First-principles data

When Zr8MoTc in P4/m is calculated with PBEsol, Reuss's bound at 300 K, the Reuss bulk modulus at 300 K by PBEsol is 107 GPa.

We ran PBEsol, Reuss's bound at 300 K on LaIrSi3 in I4mm and found that its Reuss bulk modulus at 300 K by PBEsol is 129.2 GPa.

When ScNbSnB2 in P3m1 is calculated with PBEsol, Reuss's bound at 300 K, the Reuss bulk modulus at 300 K by PBEsol is 147.2 GPa.

When ordered Sr0.5Ca0.5Tl7 in P4mm is calculated with PBEsol, Reuss's bound at 300 K, the Reuss bulk modulus at 300 K by PBEsol is 31.6 GPa.